First-principles data

With DFT (r2SCAN), we obtain for Au3Ag2 [I4/mmm] a superconducting transition temperature for μ* = 0.10 of 0.00 K and a superconducting transition temperature for μ* = 0.16 of 0.00 K.
Calculations on HfTa2 [P63/mmc] with PBEsol + spin-orbit coupling yield a superconducting transition temperature for μ* = 0.10 of 4.3 K and a superconducting transition temperature for μ* = 0.16 of 2.2 K.
Calculations on Ta2Te [P4/nmm] with DFT (r2SCAN) yield a superconducting transition temperature for μ* = 0.10 of 13 K and a superconducting transition temperature for μ* = 0.16 of 9.8 K.
With PBEsol + spin-orbit coupling, we obtain for Ga3Ta [I4/mmm] a superconducting transition temperature for μ* = 0.10 of 0.00 K and a superconducting transition temperature for μ* = 0.16 of 0.00 K.
Calculations on AgCuCa3 [P21/m] with DFT (r2SCAN) yield a superconducting transition temperature for μ* = 0.10 of 0.00 K and a superconducting transition temperature for μ* = 0.16 of 0.00 K.
With DFT (r2SCAN), we obtain for SnPt2Si2 [P63/mmc] a superconducting transition temperature for μ* = 0.10 of 0.62 K and a superconducting transition temperature for μ* = 0.16 of 0.10 K.
With PBEsol + spin-orbit coupling, we obtain for ordered W0.75Mo0.25 [P2/m] a superconducting transition temperature for μ* = 0.10 of 0.00 K and a superconducting transition temperature for μ* = 0.16 of 0.00 K.
Calculations on Bi2CoHf6 [P-62m] with PBEsol + spin-orbit coupling yield a superconducting transition temperature for μ* = 0.10 of 0.89 K and a superconducting transition temperature for μ* = 0.16 of 0.21 K.
Calculations on Al6AuSr [P4/mmm] with PBEsol + spin-orbit coupling yield a superconducting transition temperature for μ* = 0.10 of 0.00 K and a superconducting transition temperature for μ* = 0.16 of 0.00 K.
Calculations on orthorhombic Ni2Si with DFT (r2SCAN) yield a superconducting transition temperature for μ* = 0.10 of 0.16 K and a superconducting transition temperature for μ* = 0.16 of 0.00 K.
Calculations on omega-Zr with DFT (r2SCAN) yield a superconducting transition temperature for μ* = 0.10 of 3.0 K and a superconducting transition temperature for μ* = 0.16 of 1.1 K.
With DFT (r2SCAN), we obtain for Rh6CaAs4 [P-6m2] a superconducting transition temperature for μ* = 0.10 of 2.3 K and a superconducting transition temperature for μ* = 0.16 of 0.76 K.
Calculations on Ru2MgSc3 [P4/mmm] with DFT (r2SCAN) yield a superconducting transition temperature for μ* = 0.10 of 0.00 K and a superconducting transition temperature for μ* = 0.16 of 0.00 K.
Calculations on NbTe3 [Cmcm] with PBEsol + spin-orbit coupling yield a superconducting transition temperature for μ* = 0.10 of 0.84 K and a superconducting transition temperature for μ* = 0.16 of 0.17 K.
With DFT (r2SCAN), we obtain for InNi2Y2 [Cmmm] a superconducting transition temperature for μ* = 0.10 of 0.00 K and a superconducting transition temperature for μ* = 0.16 of 0.00 K.
With PBEsol + spin-orbit coupling, we obtain for La3As2Te [P-3m1] a superconducting transition temperature for μ* = 0.10 of 0.00 K and a superconducting transition temperature for μ* = 0.16 of 0.00 K.